{"compound": "hydroxylated α-cristobalite SiO2(101) (single silanols, 4.9 OH/nm²)", "system": "reaction O-AlCl2* + OH → O-AlCl(OH)* + Cl (ligand's substitution by a radical; following O-H* + AlCl3 → O-AlCl2* + HCl; the grafted Al is bonded to one O and one OH of the surface), computational cell spanning 1.63 nm^2", "method": "transition-state theory on r2SCAN+rVV10", "remark": "not checked against measurements; an electron probably moves on adsorption; the products lie above the transition state; the surface has already gained unpaired spins", "decadic logarithm of the unimolecular rate constant (s⁻¹) for reaction of the adsorbed complex at 100 °C": 9.6, "decadic logarithm of the unimolecular rate constant (s⁻¹) for reaction of the adsorbed complex at 200 °C": 10.2, "decadic logarithm of the unimolecular rate constant (s⁻¹) for reaction of the adsorbed complex at 300 °C": 10.5, "decadic logarithm of the unimolecular rate constant (s⁻¹) for reaction of the adsorbed complex at 400 °C": 10.8}
{"compound": "wurtzite ZnO doped with 33.3% Cd on the cation sites", "system": "no applied stress, one quasirandom Zn32Cd16O48 supercell, single-domain homogeneous reversal by way of the h-BN-type structure", "method": "LDA", "remark": "the same calculation in r2SCAN+rVV10 missed its lab check; real films switch at far lower fields", "Ec,int from the path's maximum slope, forward direction [MV/cm]": 16.0, "intrinsic coercive field from the maximum slope of the switching path, backward [MV/cm]": 16.2}
{"compound": "amorphous In-Ga-Zn oxide (In:Ga:Zn = 1:1:2)", "system": "O atom (bonded to 2 In and 2 Zn; 3.29 Å from the defect) at interstitial H (charge +1; as a hydroxyl; nearest metals Zn at 2.3 Å, In at 2.6 Å, In at 2.8 Å, Ga at 2.8 Å and Zn at 3.3 Å)", "method": "HSE06 on r2SCAN geometries", "remark": "such values missed their lab check; a learned potential made the glass", "NQCC C_Q for ¹⁷O [MHz]": 2.66}
{"compound": "atomic Cl adsorbed on fluorinated anatase TiO2(101), with 5.2 terminal F and 5.2 bridging F per nm²", "system": "coverage of 0.86 nm⁻²", "method": "rev-vdW-DF2//r2SCAN+rVV10", "remark": "not checked against measurements", "ΔE_ads (negative means binding) [eV]": -0.15, "energy of adsorption from half an isolated Cl2 molecule [eV]": 1.27}
{"compound": "gas-phase dissociative electron attachment e⁻ + In(EtCp)Me2 → In(EtCp)Me + CH3⁻", "method": "B2GP-PLYP-D3(BJ)//ωB97X-D3(BJ)", "remark": "not checked against measurements", "reaction threshold energy from thermochemistry at 0 K [eV]": 2.50}
{"compound": "reaction Co(acac)2* + H* → Co(acac)* + Hacac* on Co/Si-terminated CoSi(100)", "system": "Hacac: acetylacetone (enol), acac: acetylacetonate", "method": "optB88-vdW//rev-vdW-DF2", "remark": "this method puts whole depositions too far uphill", "reaction energy at infinite separation of the adsorbed species [eV]": -0.13}
{"compound": "IGZO", "space_group": "P2/m", "system": "Mg-on-Zn substitution complexed with F in an interstitial position, Ga and Zn ordered in rows, charge 0, spin 1/2, about C1 symmetry, nucleus: Ga with 5 O at 1.88 to 2.12 Å, 3.55 Å from the atom with the most spin", "method": "PBEsol on HSE06 geometries", "remark": "a lower, rearranged state exists; the isotropic part lacks core polarization", "Fermi contact term for ⁶⁹Ga [MHz]": -30.3, "⁶⁹Ga anisotropic hyperfine parameter b (A∥ = a + 2b) [MHz]": 2.99}
{"compound": "the gas-phase reaction Ti(SiMe3)Cl3 → TiCl3 + SiMe3", "method": "a collision-limit estimate on ωB97M-V//PBE0-D3(BJ)", "remark": "not checked against measurements", "log10 of the upper-bound first-order rate constant (s⁻¹) in the high-pressure limit at 200 °C": -0.7, "log10 of the upper-bound first-order rate constant (s⁻¹) in the high-pressure limit at 300 °C": 2.8, "log10 of the upper-bound first-order rate constant (s⁻¹) in the high-pressure limit at 400 °C": 5.2}
{"compound": "normal spinel magnesium aluminate", "system": "La-on-Al substitution", "method": "HSE06", "remark": "this charge state isn't settled", "r_min(La–O), charge state q = +1 [Å]": 2.21, "off-center displacement of La (charge state +1) [Å]": 0.01, "r_min(La–O), charge state q = 0 [Å]": 2.28, "off-center displacement of La (charge state 0) [Å]": 0.01, "r_min(La–O), charge state q = -1 [Å]": 2.31, "off-center displacement of La (charge state -1) [Å]": 0.01}
{"compound": "conversion of surface-bound cyclo[C(CC)CHCHCCHCH] to cyclo[C(CC)CCHCCHCH] by O adatoms, with OH* as co-product, on Ru(10-11)", "method": "rev-vdW-DF2", "remark": "this method missed its lab check", "activation energy relative to the separately adsorbed reactants [eV]": 1.82}
{"compound": "Al3Li", "space_group": "Pm-3m", "system": "interstitial C", "method": "RPBE + defect scattering theory", "remark": "not checked against measurements", "residual resistivity per atomic percent in the dilute limit [μΩ cm per at.%]": 10.1}
{"compound": "initially bare Cu(110), after adsorbing 22.3 F per nm²", "system": "0.72 nm² cell", "method": "r2SCAN+rVV10", "remark": "a rebuilt layer, which a real surface needn't reach", "average Bader charge, before surface modification, on surface Cu atoms that receive 1 added F [e]": 0.00, "final-state mean Bader charge of surface copper bonded to 1 added F [e]": 0.20, "average initial length of the Cu–Cu back bonds left unbroken by the modification, for surface Cu atoms that bond to 1 added F [Å]": 2.522, "avg. Cu-Cu back bond length, modified surface, intact bonds, surface Cu with 1 added F [Å]": 2.514}